Simulation summary

At the r²SCAN+rVV10 level, BaYTe2F (space group P4/mmm) (at 300 K) shows a cubic force at classical thermal amplitudes (% of harmonic) of 20, a 4ph percentage of the scattering rate of heat-carrying modes of 20 and a percentage of κ_lat carried by phonon coherences of 5.